Simulation summary

Task: estimate the HSE06 hybrid DFT result for CsLaTe4 (P4/nbm).
Answer: theoretical minimum direct band gap 1.77 eV and theoretical band-gap energy (incl. SOC) 0.96 eV

Q: What does HSE06 hybrid DFT give for LaSbN₂ (Cc)?
A: The theoretical minimum direct band gap is 1.86 eV and the theoretical band-gap energy (incl. SOC) is 1.63 eV.

Task: estimate the HSE06 hybrid DFT result for Hf3NiPdPtAlSnSb (Cm).
Answer: theoretical minimum direct band gap 1.05 eV and theoretical band-gap energy (incl. SOC) 0.74 eV

Q: What does HSE06 hybrid DFT give for PbAl2O4 (Cm)?
A: The theoretical minimum direct band gap is 4.78 eV.